DFT results

Formula  Symmetry  System  Theory  Remark  Result
amorphous In-Ga-Zn oxide (In:Ga:Zn = 3:1:2)  -  In atom (neighbours O at 2.10, 2.14, 2.17, 2.25 and 2.33 Å; H at 1.90 Å; nearest metal In at 3.05 Å; 1.9 Å from the defect) at interstitial H (charge -1; as H on metal; nearest metals In at 1.9 Å, In at 2.0 Å, Zn at 2.3 Å, Zn at 2.8 Å and In at 3.2 Å)  r2SCAN ΔSCF  not checked against measurements; a learned potential made the glass; usually not the lowest form at this charge; without the cell's charged background, about 0.2 eV higher per unit of positive charge  In 3d chemical shift in binding energy, referenced to the average of all In sites in the defect-free film -0.03 eV
diamond-cubic Ge  -  defect pair of a Ga substitutional and a S substitutional, at the measured lattice, charge 0, spin 1/2, about C3v symmetry, nucleus: Ga with 3 Ge at 2.43 Å and 1 S at 2.52 Å, part of the defect, 4.03 Å from the atom with the most spin  HSE06  the cell is far too small for this state; sensitive to the k-mesh  local spin population from Voronoi analysis 0.014 electrons; l = 0 projected spin population in the atom's PAW sphere 0.001 electrons; p-projected spin magnetization within the atom's PAW sphere 0.007 electrons
(0001) surface of GaN, three quarters of its topmost gallium atoms capped by NH2 and the remainder by NH3, following adsorption of 1.0 HF per square nanometer  -  simulation cell with a 1.05 nm² cross-section parallel to the surface  r2SCAN+rVV10  the polar slab has an unscreened field  vacuum-level shift ΔE_vac from the unmodified surface, with the slab-interior potential as reference -0.13 eV
ordered Ga0.25Al0.75P  No. 215  interstitial K atom, ordered phase of the alloy  r2SCAN  -  closest potassium–aluminum distance, charge state +1 2.63 Å
yttrium- and antimony-doped TiO2 anatase (1 Y and 1 Sb in place of titanium in 16 formula units)  -  lowest-energy config. found, stress σ = 0, s.g. C2, ideal anatase axes a ≤ b  r2SCAN+rVV10  not checked against measurements; the cell is polar, so this may be a frozen ferroelectric's response; includes local shifts around the defects  ionic polarisation (point-charge model, formal valences) 1.8 μC cm⁻²
3C-SiC  F-43m  Cr on Si's site, 3C polytype, charge +1, spin 1/2, about D2d symmetry, nucleus: Cr with 4 C at 1.89 to 1.90 Å, part of the defect and with the most spin  HSE06  transition-metal guests' couplings missed their lab check; the orbital term is left out, and may be large  weakest principal component of the chromium-53 hyperfine interaction -7.22 MHz; second-strongest principal component of the chromium-53 hyperfine interaction -7.22 MHz; ⁵³Cr A-tensor principal component of largest magnitude 63.4 MHz; core contribution to the hyperfine constant A_iso(⁵³Cr) 70.2 MHz
Ir(111)-(2×2) with 0.25 ML of O in fcc sites  -  surface Ir atom (bonded to 9 Ir, and to Ru of the adsorbate; 1.2 Å below the adsorbate-free surface's top heavy atom; one of 2 alike) beside the adsorbed product of the step Ru(EtCp)2 → Ru(EtCp)* + EtCp*, adsorbate coverage of 0.98 per nm²  r2SCAN+rVV10  the product may have lower forms  minimum Ir–Ir bond length 2.70 Å; length of the longest iridium–iridium bond 2.74 Å; bond length between surface Ir and adsorbate Ru 2.63 Å
w-AlN  -  defect pair of B replacing Al and interstitial N, charge +2, spin 1/2, about Cs symmetry, nucleus: B with 3 N at 1.45 to 1.47 Å, part of the defect, 1.45 Å from the atom with the most spin  HSE06  -  ¹¹B nuclear quadrupole coupling eQV_zz/h 4.30 MHz; ηQ 0.36; local spin population from Voronoi analysis -0.010 electrons; l = 0 projected spin population in the atom's PAW sphere -0.005 electrons; p-projected spin magnetization within the atom's PAW sphere -0.013 electrons
2H-MoSe2 (P63/mmc) with V on 4.17% of the Mo sites (6.7×10²⁰ cm⁻³)  -  bulk layered crystal, periodic array of neutral dopants, at the undoped r2SCAN+rVV10 lattice, no spin-orbit coupling  LAK on r2SCAN+rVV10 geometries  not checked against measurements  VBM energy of the doped crystal relative to the pristine VBM, after alignment at the host cores 0.084 eV; fraction of spectral weight preserved at the valence band edge 96 %; VBM weight on V 5.9 %; host-core-aligned shift of the conduction band minimum (CBM) with doping 0.039 eV; unfolded spectral weight of the conduction band minimum 99 %; V character at the bottom of the conduction band 1.5 %
vapor-phase ligand metathesis of TiF4 with GeH4 giving TiHF3 and GeH3F  -  -  ωB97M-V//ωB97X-D3(BJ)  not checked against measurements  activation enthalpy ΔH‡ at 298 K for the singlet pathway from isolated reactants 137.1 kJ/mol
amorphous In-Ga-O with In:Ga = 1:2  -  In atom (bonded to 5 O; to 6 O without the defect; 3.60 Å from the defect) at interstitial H (charge -1; as H on metal; nearest metals Ga at 1.7 Å, In at 1.9 Å, Ga at 3.1 Å, Ga at 3.2 Å and In at 3.2 Å)  HSE06 on r2SCAN geometries  such values missed their lab check, which had only other elements; a learned potential made the glass; usually not the lowest form at this charge; includes a lasting rearrangement of the glass  indium-115 quadrupolar coupling C_Q 338 MHz
reaction vtms* → Si(CH3)2(CHCH2)* + CH3* on Al/Cu-terminated θ-CuAl2(101)  -  vtms: vinyltrimethylsilane, SiC5H12  rev-vdW-DF2  -  Si-C bond length in the transition state (breaking bond) 2.48 Å; abs(ν_imag) at the TS, rigid slab 243 1/cm; transition-state net Bader charge of the adsorbate -1.12 e; ZPE(TS) − ZPE(reactant state) -0.05 eV
amorphous Ga-Zn-O with Ga:Zn = 1:1  -  Ga atom (neighbours O at 1.77, 1.82 and 1.88 Å; H at 1.60 Å; nearest metal Zn at 2.93 Å; 1.59 Å from the defect) at an O vacancy holding one H (charge +1; as H on metal; the missing O was bonded to 2 Ga and 1 Zn; nearest metals Ga at 1.6 Å, Ga at 2.0 Å, Zn at 2.5 Å, Zn at 3.1 Å and Zn at 3.3 Å)  r2SCAN ΔSCF  not checked against measurements; a learned potential made the glass; without the cell's charged background, about 0.2 eV higher per unit of positive charge  Ga 2p chemical shift in binding energy, referenced to the average of all Ga sites in the defect-free film 0.25 eV
diamond (C)  -  Ca substitutional, charge state +2, 2 unpaired electrons, free-carrier scattering neglected, defect concentration 1 × 10²⁰ cm⁻³  HSE06 (partly with r2SCAN force constants) + T-matrix and Boltzmann transport  the same calculation in r2SCAN missed its lab check on dopants that give free carriers; leaves out scattering by the defect's spin or reorientation; may not be converged in the phonon mesh; rough, as its spin state depends on the k-points  thermal conductivity (lattice part, 200 K) 693 W/mK; thermal conductivity (lattice part, 400 K) 457 W/mK; thermal conductivity (lattice part, 600 K) 405 W/mK
amorphous In-Ga-O with In:Ga = 1:1  -  O atom (bonded to 3 In and 1 Ga; 3.93 Å from the defect) at interstitial H (charge +1; as a hydroxyl; nearest metals In at 2.5 Å, Ga at 2.5 Å, Ga at 2.7 Å, Ga at 3.1 Å and Ga at 3.1 Å)  HSE06 on r2SCAN geometries  such values missed their lab check; a learned potential made the glass; includes a lasting rearrangement of the glass  ¹⁷O quadrupolar coupling constant C_Q -1.85 MHz
amorphous In-Zn-O with In:Zn = 1:5  -  O atom (neighbours Zn at 1.88 Å (which has 3 O), Zn at 1.90 Å (4 O), Zn at 1.92 Å (4 O); 3.35 Å from the defect) at an O vacancy (charge 0; the missing O was bonded to 4 Zn; nearest metals Zn at 1.6 Å, Zn at 1.7 Å, Zn at 1.8 Å, Zn at 2.0 Å and Zn at 3.4 Å)  r2SCAN ΔSCF  not checked against measurements; a learned potential made the glass  O 1s chemical shift in binding energy, referenced to the average of all O sites in the defect-free film -0.55 eV